cubic WMgCa2O6 in Fm-3m | DFT (PBEsol) (remark: doubtful) | electron effective mass: 1.00 m₀
cubic C in Fd-3m | DFT (PBE) | electron effective mass: 0.40 m₀ [experiment: electron mass = 0.386 m_e (diamond, single crystal, conductivity, time-resolved cyclotron resonance)]